Calculated properties

LDA+U run on MgLiCuSnS4 (space group I-4) (remark: doubtful: it includes the strain energy of another functional's geometry) finished: formation energy referenced to the I-42m phases of MgCu2SnS4 and MgLi2SnS4 = 1.626 meV per atom